DFT results

D022 TiAl3 (space group I4/mmm), Hg substituting for Al (site 2 of 2), 1 in 27 by revPBE -> DOS near EF (about ±0.4 eV) 0.477 states/eV per atom
Ti₂Ta₂P₃N (space group I4/mmm) by PBE -> DOS near EF (about ±0.4 eV) 0.681 states/eV per atom
beta-brass (CuZn) (space group Pm-3m), Li substituting for Zn, 1 in 16 by PBEsol -> DOS near EF (about ±0.4 eV) 0.259 states/eV per atom
TaScC₂ (space group R3̄m), tungsten on the tantalum site, sublattice concentration 1/7 by PBE -> DOS near EF (about ±0.4 eV) 0.170 states/eV per atom
TiZrGe₂Si₂ (space group C2), aluminum on the silicon site (10-fold site), 12.5% Al-doped by LDA -> DOS near EF (about ±0.4 eV) 0.392 states/eV per atom
GaInPSb (space group P3m1), (0001) biaxial strain ε∥ = +2%, ordered-cell indexing by PBE -> DOS near EF (about ±0.4 eV) 0.163 states/eV per atom
Ti3W2Al11 (space group P4mm), Sn substituting for Al (site 1 of 7), 9.09% Sn by PBEsol -> DOS near EF (about ±0.4 eV) 0.471 states/eV per atom
MgHfB4 (space group Pmmm), Li substituting for Mg, 1 in 4 by PBEsol -> DOS near EF (about ±0.4 eV) 0.232 states/eV per atom
A15 Nb3Ge (space group Pm-3n), neutral H interstitial, 32-atom cell by r2SCAN (remark: doubtful) -> DOS near EF (about ±0.4 eV) 0.876 states/eV per atom
cubic palladium diselenide by PBE -> DOS near EF (about ±0.4 eV) 0.590 states/eV per atom
Ge₇Si (space group R3), arsenic on the germanium site (site 2 of 3), sublattice concentration 1/28 by GFN1-xTB (tight binding) -> DOS near EF (about ±0.4 eV) 0.235 states/eV per atom
W₃TaS₆Te₂ (space group P3m1), antimony on the tellurium site (9-fold site), sublattice concentration 1/6 by PBEsol -> DOS near EF (about ±0.4 eV) 0.197 states/eV per atom
TiNb2Al9 (space group C2/m), neutral Al vacancy (site 4 of 4), 24-atom cell by LDA -> DOS near EF (about ±0.4 eV) 0.450 states/eV per atom
Nb₂TiTaC₂ (space group P3m1), tungsten on the titanium site (site 1 of 2), 16.7% W-doped by PBE -> DOS near EF (about ±0.4 eV) 0.534 states/eV per atom
Pb₃Sn₂Ge₅ (space group R3m), bismuth on the tin site (site 1 of 2), 25% Bi-doped by r2SCAN -> DOS near EF (about ±0.4 eV) 0.172 states/eV per atom
Ti₄BNS₂ (space group P3̄m1) by WC -> DOS near EF (about ±0.4 eV) 0.297 states/eV per atom
GaMg₆Sb (space group Pmm2) by rSCAN -> DOS near EF (about ±0.4 eV) 0.406 states/eV per atom
Si₄C₃Ge (space group P4̄3m), neutral germanium monovacancy, 64 atoms per supercell by AM05 (remark: doubtful) -> DOS near EF (about ±0.4 eV) 0.056 states/eV per atom
PtNiSi2 (space group P4mm) by PBEsol (remark: doubtful: the average over energy may be far from the value at the Fermi level itself, and can even change the other way) -> DOS near EF (about ±0.4 eV) 0.247 states/eV per atom
VCo2Sn (space group Fm-3m) by PW91 (remark: doubtful) -> DOS near EF (about ±0.4 eV) 0.857 states/eV per atom, degree of spin polarisation around EF 57.10 %
Ge₂SbGaTe₅ (space group P3m1) by rev-vdW-DF2 -> DOS near EF (about ±0.4 eV) 0.338 states/eV per atom
Ti₄WC₅ (space group R3̄m) by PBE -> DOS near EF (about ±0.4 eV) 0.250 states/eV per atom
molybdenum tetraboride (space group Immm), neutral hydrogen in an interstitial position, 40 atoms per supercell by revPBE -> DOS near EF (about ±0.4 eV) 0.110 states/eV per atom
NiAs-type CuSn (space group P6₃/mmc), neutral copper monovacancy, 32 atoms per supercell by PBE -> DOS near EF (about ±0.4 eV) 0.309 states/eV per atom